Simulation summary

r2SCAN+rVV10 predicts that RaYCuSe3 (Cmcm) has a formation energy from the elements of -1.82 eV per atom.

r2SCAN+rVV10 gives C2H14B2N2 (P21/c) a formation energy from the elements of -0.26 eV per atom.

r2SCAN predicts that Cs2AgCdF6 (I4/mmm) has a formation energy from the elements of -2.38 eV per atom.

r2SCAN+rVV10 gives Pu2SnCl8 (C2/m) a formation energy from the elements of -2.10 eV per atom.

r2SCAN+rVV10 gives ordered Rb0.5Li0.5AgBr2 (I222) a formation energy from the elements of -1.13 eV per atom.

r2SCAN predicts that Na4CeDy3S8 (R-3m) has a formation energy from the elements of -2.13 eV per atom.

r2SCAN+U predicts that FeCl2F (Pnna) has a formation energy from the elements of -1.50 eV per atom.

r2SCAN gives La2Au4SnBi (P-3m1) a formation energy from the elements of -0.79 eV per atom.

r2SCAN gives Sc2PtZn2 (Cmmm) a formation energy from the elements of -0.69 eV per atom.

r2SCAN predicts that ScPt5 (Cmmm) has a formation energy from the elements of -0.75 eV per atom.

r2SCAN gives GaRh2Se4 (Fd-3m) a formation energy from the elements of -0.54 eV per atom.

r2SCAN+rVV10 predicts that Cs3InBi2 (Ibam) has a formation energy from the elements of -0.54 eV per atom.